DFT results

Formula & System & Method & Remark & Result \\
\hline
trifluoroacetylacetone (enol) adsorbed on bare Rh(111) & adsorbed as the whole molecule, 1.01 per square nanometre & vdW-DF2 & the same calculation in r2SCAN+rVV10 missed its lab check & adsorbate binding energy E$_{b}$ (more negative = stronger binding) -0.71 eV \\
atomic N adsorbed on bare Ru(0001) & coverage 0.99 per nm² & vdW-DF2 & the same calculation in r2SCAN+rVV10 missed its lab check & adsorbate binding energy E$_{b}$ (more negative = stronger binding) -5.89 eV; adsorption energy referenced to half a gas-phase N$_{2}$ molecule -0.77 eV \\
trifluoroacetylacetone (enol) adsorbed on hydroxylated monoclinic HfO2(-111), with 2.3 terminal OH and 2.3 bridging OH per nm² & adsorbed as the whole molecule, 0.76 per square nanometre & ωB97M-V//r²SCAN+rVV10 & not checked against measurements; at best metastable, as a reacted form is lower in r2SCAN+rVV10 & adsorbate binding energy E$_{b}$ (more negative = stronger binding) -1.62 eV \\
one more CO adsorbate on a Mo(110) slab preloaded with 8.9 CO per nm² & cell cross-section 1.12 nm^2 & RPBE//rev-vdW-DF2 & the same calculation in rev-vdW-DF2 missed its lab check on clean surfaces & adsorption energy ΔE$_{ads}$ (exothermic negative) -0.84 eV; change in adsorption energy relative to the clean surface (positive = weaker binding) 0.61 eV \\
NiCp2 adsorbed on amorphous SiO2 with 4.1 OH per nm² & adsorbed as the whole molecule, 0.69 per square nanometre & r²SCAN+rVV10 & this method missed its lab check; one small patch, and a learned potential made the glass; the surface is metastable, as it has a lower form & adsorbate binding energy E$_{b}$ (more negative = stronger binding) -0.85 eV \\
hexafluoroacetylacetone (enol) adsorbed on bare TiN(100) & adsorbed as the whole molecule, 0.86 per square nanometre & r²SCAN+rVV10 & this method missed its lab check; at best metastable, as a reacted form is lower in r2SCAN+rVV10 & adsorbate binding energy E$_{b}$ (more negative = stronger binding) -3.35 eV \\
AlCl3 on clean α-Al2O3(0001) & coverage 0.73 per nm², intact & RPA@PBEsol//r²SCAN+rVV10 & not checked against measurements; counts from the monomer, though the vapour can be largely dimers & adsorbate binding energy E$_{b}$ (more negative = stronger binding) -5.31 eV \\
Ti(OiPr)4 adsorbed on hydroxylated monoclinic ZrO2(-111), with 4.5 bridging OH per nm² & adsorbed as the whole molecule, 0.56 per square nanometre & HSE06-D3//r²SCAN+rVV10 & not checked against measurements; a bond of the surface opens & adsorbate binding energy E$_{b}$ (more negative = stronger binding) -3.46 eV \\
Co/Si-terminated CoSi(100) with adsorbed N$_{2}$ & - & optB88-vdW//rev-vdW-DF2 & the same calculation in rev-vdW-DF2 missed its lab check & adsorption energy ΔE$_{ads}$ (exothermic negative) -0.99 eV; E$_{f}$ (vs. NH$_{3}$(g), H$_{2}$(g)) 0.56 eV \\
Si(100)-(2×1) with one F on each dimer atom and adsorbed H$_{2}$O & adsorbed as the whole molecule, 0.85 per square nanometre & CCSD(T)-corrected RPA+rSE//r²SCAN+rVV10 & not checked against measurements & adsorbate binding energy E$_{b}$ (more negative = stronger binding) -0.53 eV \\
AlMe2Cl adsorbed on bare rutile TiO2(110) & adsorbed as the whole molecule, 0.87 per square nanometre & RPBE-D3//r²SCAN+rVV10 & not checked against measurements; depends on the slab's thickness; counts from the monomer, though the vapour can be largely dimers & adsorbate binding energy E$_{b}$ (more negative = stronger binding) -1.73 eV \\
pyridine adsorbed on β-Si3N4(0001) with 6.0 NH2 and 6.0 NH per nm² & adsorbed as the whole molecule, 0.67 per square nanometre & rev-vdW-DF2//r²SCAN+rVV10 & not checked against measurements & adsorbate binding energy E$_{b}$ (more negative = stronger binding) -0.35 eV \\
C$_{6}$H$_{6}$ adsorbate on Cu(111) & - & RPBE//rev-vdW-DF2 & the same calculation in rev-vdW-DF2 missed its lab check & adsorption energy ΔE$_{ads}$ (exothermic negative) 0.47 eV; E$_{f}$ (vs. CH$_{4}$(g), H$_{2}$(g)) 7.47 eV \\
Hf(OMe)4 adsorbed on W(110), with half a layer of O in threefold hollows (2×1) & coverage 0.88 per nm², intact & r²SCAN+rVV10 & not checked against measurements; counts from the monomer, though the vapour can be largely dimers & adsorbate binding energy E$_{b}$ (more negative = stronger binding) -2.62 eV \\
atomic O adsorbed on hydroxylated MgO(111), with 13.1 bridging OH per nm² & at an adsorbate coverage of 1.09 per square nanometre & ωB97M-V//r²SCAN+rVV10 & not checked against measurements; at best metastable, as a reacted form is lower in r2SCAN+rVV10 & adsorbate binding energy E$_{b}$ (more negative = stronger binding) -0.83 eV; adsorption energy referenced to half a gas-phase O$_{2}$ molecule 1.84 eV \\